First-principles data

With DD-RSH-CAM, we obtain for MgZrIrTl in F-43m, No. 216 (at the lattice parameters of MgZrIrAl) a calculated Eg of 1.0 eV.

Calculations on SnPbSi2 in R3m with DFT-r2SCAN yield an elastic stiffness c33 of 99.99 GPa, an elastic stiffness c44 of 24.76 GPa, a Γ-point frequency of the computational cell's topmost phonon branch of 440.7 cm⁻¹, a Poisson's ratio from the Hill-averaged bulk and shear moduli of 0.288, a polycrystalline longitudinal elastic wave velocity vl of 3.951 km/s and a transverse elastic wave velocity in the polycrystal of 2.156 km/s.

With optB88-vdW, we obtain for InGa2B2Bi5 in R3m (on the lattice of InGa2B2Sb5) an electronic DOS in a window of about ±0.2 eV centered on the Fermi energy of 0.182 states/eV per atom.

Calculations on BaAl2Se4 in I422 with PET-OMat-S+D3(BJ) (machine-learned potential) yield an elastic stiffness c44 of 21.34 GPa, a Poisson's ratio from the Hill-averaged bulk and shear moduli of 0.255, a polycrystalline longitudinal elastic wave velocity vl of 3.706 km/s, a transverse elastic wave velocity in the polycrystal of 2.127 km/s and an elastic Debye temperature θD of 230.8 K.

With AM05, we obtain for ZnCd3Te4 in I-42m, No. 121 (remark: doubtful: it includes the strain energy of another functional's geometry) an enthalpy of formation of -0.4 eV per atom.

With WC, we obtain for rhombohedral caesium germanium bromide in R3m, No. 160 (remark: doubtful) a volume of 33 Å^3/atom.

With DFT-PBEsol, we obtain for SrNi2Si2 in I4/mmm (-3.6% biaxial strain in the (001) plane) a volume of 16 Å^3/atom.

Calculations on VIrPb in F-43m, No. 216 with DFT-PBEsol yield a bulk modulus B of 165 GPa.